Computed values

Compound, Space group, Case, Theory, Remark, Result, experiment
CuMgP, #62, "substitutional Cd impurity at the Cu site, 1 in 8", rSCAN, -, calculated widest band gap in the vicinity of the Fermi level 0.246 eV; calculated gap between the highest occupied and lowest unoccupied levels 0.000 eV, -
GaBAl2N2P2, #6, -, PBEsol, -, mean separation ⟨d⟩ between gallium and its 2 closest neighbors 1.985 angstrom; mean separation ⟨d⟩ between boron and its 2 closest neighbors 1.581 angstrom, -
AuIn4, Ccce, "(110) surface, 8.6 Å film", PBE, -, ⟨dNN⟩ 2.830 angstrom; distance between the top and bottom atomic planes of the slab 7.423 angstrom; separation of the closest pair of atoms 2.807 angstrom, -
Si2CGe, #156, "substitutional B impurity at the C site (site 2 of 2), 25% B", r2SCAN, -, a-axis length 3.463 angstrom; length of lattice vector c 11.90 angstrom; average nearest-neighbor distance at the 4-coordinate dopant site 2.048 angstrom; volume change per atom 1.156 %, -
Sc6Se3TeS5, -, sheet, HSE03, doubtful, electron affinity (EA) 4.83 eV, -
Rh4SrBaGe4, #12, "neutral missing Ge atom (site 2 of 2), 30-atom cell, from the pure elements", WC, doubtful: it includes the strain energy of another functional's geometry, E_form 2.91 eV, -
B2 HfCo, Pm-3m, "(110) surface, 11.0 Å film", PBEsol, not the ground state, ⟨dNN⟩ 2.613 angstrom; distance between the top and bottom atomic planes of the slab 8.843 angstrom; separation of the closest pair of atoms 2.502 angstrom, -
(11-20) VInC2 surface, #160, 8.5 Å film, LDA, doubtful: the gap is so narrow that the bands may be crossed or inverted, calculated energy gap 0.13 eV, -
NbLuSe6, #6, "sheet, 1 layer", WC, doubtful, electron work function 5.42 eV, -
B2 GaCo, -, -, PBE, -, a-axis length 2.891 angstrom, a = 2.87 Å (CsCl (B2) type)
CuY2NaS4, #63, -, PBEsol, -, average volume per atom 20.9 Å³ per atom, -
gamma-Bi2Pt, -, -, PBEsol, -, DOS within ~0.4 eV of EF 0.414 states/eV per atom, -
(10-10) VZr2N3 surface, #164, 8.1 Å film, PBEsol, doubtful, ⟨dNN⟩ 2.052 angstrom; distance between the top and bottom atomic planes of the slab 6.974 angstrom; separation of the closest pair of atoms 1.851 angstrom, -
Ge3C, #156, "neutral missing Ge atom (site 5 of 6), 32-atom cell", AM05, -, DOS within ~0.4 eV of EF 0.204 states/eV per atom, -
(110) thortveitite-type V2Cd2O7 surface, -, 11.1 Å film, B3LYP, -, electron affinity (EA) 4.02 eV, -
inverse Heusler AlCoMn2, -, -, PBEsol, doubtful, largest local spin magnetic moment μ_spin 2.416 Bohr magnetons, -
(11-20) Al2CTe surface, #160, 5.4 Å film, PET-OMat-S (machine-learned potential), -, surface energy 0.60 J m-2, -
HfTi2CN2, #164, -, LDA, -, bulk modulus B0 284 GPa, -
(100) Ni2FeMn surface, #119, 3.5 Å film, MACE-MPA-0 (machine-learned potential), not the ground state, surface energy 1.94 J m-2, -
Zn2SSe, P63mc, "(10-10) surface, 6.8 Å film", HSEsol, -, calculated Eg^dir 2.607 eV, -
Nb3Ag, P2/m, "neutral Ag vacancy, 32-atom cell, Nb-rich", PBEsol, -, E_form 2.41 eV, -
(11-20) tr6-CaSi2 surface, -, 5.8 Å film, r2SCAN, -, DOS within ~0.2 eV of EF 0.424 states/eV per atom, -
(111) bcc Fe surface, -, 8.9 Å film, EAM (force field), -, surface energy 2.65 J m-2, "Fe (α (bcc), Im-3m): mean surface energy 2.2 J/m²"
(100) orthorhombic NiGe surface, -, 10.6 Å film, RPBE, -, electron work function 4.29 eV, -